DFT results

According to DFT (r2SCAN), orthorhombic ordered Cu7Ge0.5Si0.5 in Amm2, No. 38 has a ⟨V_Bader⟩(Cu) of 11.5 Å3, a ⟨V_Bader⟩(Ge) of 14.0 Å3 and a ⟨V_Bader⟩(Si) of 13.2 Å3.

At the r2SCAN+rVV10 level, GdScS2I2 in Pmm2 shows a ⟨V_Bader⟩(Gd) of 16.9 Å3, a ⟨V_Bader⟩(Sc) of 10.8 Å3, a ⟨V_Bader⟩(S) of 31.0 Å3 and a ⟨V_Bader⟩(I) of 51.5 Å3.

According to DFT (r2SCAN), hexagonal Gd5Pb3 in P63/mcm, No. 193 has a ⟨V_Bader⟩(Gd) of 23.2 Å3 and a ⟨V_Bader⟩(Pb) of 42.8 Å3.

According to DFT (r2SCAN), orthorhombic Mg2InSbN4 in Pmn21, No. 31 has a ⟨V_Bader⟩(Mg) of 5.3 Å3, a ⟨V_Bader⟩(In) of 15.3 Å3, a ⟨V_Bader⟩(Sb) of 13.8 Å3 and a ⟨V_Bader⟩(N) of 17.9 Å3.

At the r2SCAN+rVV10 level, rhombohedral NiAlTe in R3m, No. 160 shows a ⟨V_Bader⟩(Ni) of 16.4 Å3, a ⟨V_Bader⟩(Al) of 6.6 Å3 and a ⟨V_Bader⟩(Te) of 35.8 Å3.

At the DFT (r2SCAN) level, hexagonal Hf3Ti3Sn in P63/m, No. 176 shows a ⟨V_Bader⟩(Hf) of 22.7 Å3, a ⟨V_Bader⟩(Ti) of 14.8 Å3 and a ⟨V_Bader⟩(Sn) of 27.2 Å3.

At the r2SCAN+rVV10 level, monoclinic Rb3Sc2PuS6 in C2/m, No. 12 shows a ⟨V_Bader⟩(Rb) of 26.5 Å3, a ⟨V_Bader⟩(Sc) of 10.5 Å3, a ⟨V_Bader⟩(Pu) of 20.3 Å3 and a ⟨V_Bader⟩(S) of 30.8 Å3.

At the r2SCAN+rVV10 level, monoclinic C6H7ClN2O3 in P21/c, No. 14 shows a ⟨V_Bader⟩(C) of 9.2 Å3, a ⟨V_Bader⟩(H) of 4.7 Å3, a ⟨V_Bader⟩(O) of 14.8 Å3, a ⟨V_Bader⟩(N) of 10.3 Å3 and a ⟨V_Bader⟩(Cl) of 34.1 Å3.

According to DFT (r2SCAN), Sr3Ag2Sc2O5S2 in I4/mmm has a ⟨V_Bader⟩(Ag) of 18.5 Å3, a ⟨V_Bader⟩(Sr) of 17.3 Å3, a ⟨V_Bader⟩(Sc) of 8.5 Å3, a ⟨V_Bader⟩(O) of 14.7 Å3 and a ⟨V_Bader⟩(S) of 24.9 Å3.

According to DFT (r2SCAN), tetragonal LaNiCN in P4/nmm, No. 129 has a ⟨V_Bader⟩(La) of 18.3 Å3, a ⟨V_Bader⟩(Ni) of 10.9 Å3, a ⟨V_Bader⟩(C) of 8.6 Å3 and a ⟨V_Bader⟩(N) of 12.3 Å3.

At the DFT (r2SCAN) level, hexagonal TiTaGaC in P-6m2, No. 187 shows a ⟨V_Bader⟩(Ti) of 9.6 Å3, a ⟨V_Bader⟩(Ta) of 13.8 Å3, a ⟨V_Bader⟩(Ga) of 20.0 Å3 and a ⟨V_Bader⟩(C) of 11.9 Å3.

According to DFT (r2SCAN), TiGaAl2 in I4/mmm has a ⟨V_Bader⟩(Ti) of 11.6 Å3, a ⟨V_Bader⟩(Ga) of 19.2 Å3 and a ⟨V_Bader⟩(Al) of 15.8 Å3.

According to r2SCAN+U, orthorhombic SrCrSn2F8 in Pmmm, No. 47 has a ⟨V_Bader⟩(Sr) of 16.9 Å3, a ⟨V_Bader⟩(Cr) of 11.2 Å3, a ⟨V_Bader⟩(Sn) of 19.5 Å3 and a ⟨V_Bader⟩(F) of 14.6 Å3.

At the r2SCAN+U level, triclinic TiV3O8 in P1, No. 1 shows a ⟨V_Bader⟩(Ti) of 7.2 Å3, a ⟨V_Bader⟩(V) of 7.1 Å3 and a ⟨V_Bader⟩(O) of 13.6 Å3.

According to DFT (r2SCAN), trigonal Mg3Cu8Ag in P3m1, No. 156 has a ⟨V_Bader⟩(Mg) of 6.0 Å3, a ⟨V_Bader⟩(Cu) of 16.1 Å3 and a ⟨V_Bader⟩(Ag) of 19.6 Å3.

According to DFT (r2SCAN), monoclinic Ca3Cu2Zn4 in C2/m, No. 12 has a ⟨V_Bader⟩(Ca) of 14.7 Å3, a ⟨V_Bader⟩(Cu) of 22.1 Å3 and a ⟨V_Bader⟩(Zn) of 24.2 Å3.

At the DFT (r2SCAN) level, Nb2Ru4Zn3 in P-3m1 shows a ⟨V_Bader⟩(Nb) of 12.8 Å3, a ⟨V_Bader⟩(Ru) of 17.3 Å3 and a ⟨V_Bader⟩(Zn) of 11.8 Å3.

At the DFT (r2SCAN) level, tetragonal Sc4FeRu3 in I4/mmm, No. 139 shows a ⟨V_Bader⟩(Sc) of 10.3 Å3, a ⟨V_Bader⟩(Fe) of 19.3 Å3 and a ⟨V_Bader⟩(Ru) of 23.9 Å3.

According to DFT (r2SCAN), hexagonal Ti2Ge in P-62m, No. 189 has a ⟨V_Bader⟩(Ti) of 12.4 Å3 and a ⟨V_Bader⟩(Ge) of 24.0 Å3.

According to r2SCAN+rVV10, orthorhombic ScPoBr in Pmmn, No. 59 has a ⟨V_Bader⟩(Sc) of 11.8 Å3, a ⟨V_Bader⟩(Po) of 44.3 Å3 and a ⟨V_Bader⟩(Br) of 38.8 Å3.

According to DFT (r2SCAN), tetragonal ordered Mg0.8Cd0.2S in I-4m2, No. 119 has a ⟨V_Bader⟩(Mg) of 6.4 Å3, a ⟨V_Bader⟩(Cd) of 20.4 Å3 and a ⟨V_Bader⟩(S) of 37.2 Å3.

At the DFT (r2SCAN) level, Y6PtSe3S2 in C2/m shows a ⟨V_Bader⟩(Y) of 15.6 Å3, a ⟨V_Bader⟩(Pt) of 35.0 Å3, a ⟨V_Bader⟩(Se) of 31.8 Å3 and a ⟨V_Bader⟩(S) of 27.9 Å3.

According to DFT (r2SCAN), Ni2Pd in Pnma has a ⟨V_Bader⟩(Ni) of 10.8 Å3 and a ⟨V_Bader⟩(Pd) of 14.9 Å3.

According to DFT (r2SCAN), MnCrN2 in I-42d has a ⟨V_Bader⟩(Mn) of 10.4 Å3, a ⟨V_Bader⟩(Cr) of 8.6 Å3 and a ⟨V_Bader⟩(N) of 12.6 Å3.